Calculated properties

WS2 (P63/mmc, No. 194) by PBEsol, with HSE06's band energies -> weighted electron mobility, the mobility times the density-of-states mass to the power 3/2 670 cm²/(V s), weighted hole mobility, the mobility times the density-of-states mass to the power 3/2 480 cm²/(V s), hole mobility in the basal plane, where the crystal is tetragonal, trigonal or hexagonal 1500 cm²/(V s), electron mobility along c, where the crystal is tetragonal, trigonal or hexagonal 390 cm²/(V s), ambipolar mobility 554 cm²/(V s)
Tm3Ru2Ge3 (Cmcm, No. 63) by DFT-r2SCAN -> density 9.99 g/cm³, energy above competing phases -13 meV/atom, states at Fermi level 0.35 per eV per atom
Sm3AlO6 (Cmc21, No. 36) by DFT-HSE06 (remark: 4f levels left out) -> computed band gap 5.8 eV
Zr4CuAl (P-6m2), (10-12) surface by DFT-r2SCAN -> surface energy 1.8 J/m2
GeO (P212121, No. 19) by DFT-r2SCAN -> electron-phonon coupling λ with 0.05 holes per atom in r2SCAN 0.598, logarithmic mean energy of the phonons that couple with 0.05 holes per atom in r2SCAN 10.7 meV, superconducting temperature by anisotropic theory with 0.05 holes per atom in r2SCAN 2.1 K, superconducting temperature with 0.05 holes per atom in r2SCAN 2.1 K
CaRhAs2(131) surface (Cmcm, No. 63) by r²SCAN+rVV10 -> work function 4.2 eV
SnTeS (P21/c, No. 14) by r²SCAN+rVV10 -> lattice thermal conductivity along a at 300 K by the Boltzmann equation in r2SCAN 0.86 W/(m K), lattice thermal conductivity along b at 300 K by the Boltzmann equation in r2SCAN 1.05 W/(m K), lattice thermal conductivity along c at 300 K by the Boltzmann equation in r2SCAN 1.62 W/(m K), free path beyond which half of the heat is carried at 300 K by the Boltzmann equation in r2SCAN 21.7 nm, mean lattice thermal conductivity with one isotope of each element at 300 K by the Boltzmann equation in r2SCAN 1.20 W/(m K), share of the heat-carrying phonons' scattering that is by four-phonon collisions at 300 K by the Boltzmann equation in r2SCAN 14.7 %
orthorhombic YP5O14 by DFT-r2SCAN -> density 3.11 g/cm³, energy above competing phases -20 meV/atom, cohesive energy 5.58 eV/atom